DFT results

At the LDA (VWN) level, TiHfS2Se2 [Cm, no. 8] shows a calculated energy gap of 0.00 eV. According to r²SCAN, a sheet of WMoTe4 [Cm] (2 layers) has a calculated energy gap of 1.11 eV. At the PBEsol level, TiZr2N3(001) surface [I4/mmm, no. 139] (t_film = 20.3 Å) shows a calculated energy gap of 0.00 eV. At the PBEsol level, hexagonal GeO2 shows a calculated energy gap of 3.18 eV. Experimentally, GeO2 (P3221) has a band gap of 6.6 eV (hexagonal, quartz type). According to LDA, a 2D form of Bi3SbTe4Se2 has a calculated energy gap of 0.75 eV. According to PBE+D4, a thin (010)-oriented layer of CdAs (with a thickness of about 8 Å) has a calculated energy gap of 0.65 eV. According to B3LYP, Y3LaN4 [Pm-3m, no. 221] has a calculated energy gap of 1.21 eV. According to LDA, a thin (001)-oriented layer of In (roughly 7 Å in thickness, outermost In sites occupied by Sb) has a calculated energy gap of 0.00 eV.